Calculated properties

- Co2Sn (P63/mmc): GGA-PBEsol density of electronic states g(E) within roughly 0.2 eV on either side of the Fermi level 1.606 states/eV per atom, spin polarization ratio near the Fermi energy -57.53 %, maximum site-projected spin moment 0.886 μ_B
- Cs2Al2Se3S (Pm): DFT-LDA electron band mass 0.31 m_e
- GaInO3 (Cmcm): r²SCAN calculated bandgap energy 1.79 eV [measured: GaInO3 (β-Ga2O3 type, C2/m): band gap = 3.3 eV (approximate)]
- Zr<sub>2</sub>YSe<sub>4</sub> (P2/m): MACE-MPA-0 (machine-learned potential) bulk modulus 65 GPa
- InAl2BAs4 (Cm): MACE-MPA-0 (machine-learned potential) V/N 22.6 Å³/atom
- Rb3NaAu2Bi2 (Pm): HSE calculated bandgap energy 1.05 eV
- YPd6Sb (P4/mmm), -1.2% uniaxial strain along [001]: r²SCAN V/N 16.7 Å³/atom
- Al<sub>6</sub>Pd<sub>5</sub>Ni (Immm): PBEsol+DMFT max. long-lived d moment (PM state) 0.046 μ_B, largest instantaneous d-shell magnetic moment 0.918 μ_B, quasi-particle mass in units of the bare band mass 1.035